Nb4W2C3 in C2/m; PET-OMAD-S (machine-learned potential); cell volume per atom: 13.3 Å³/atom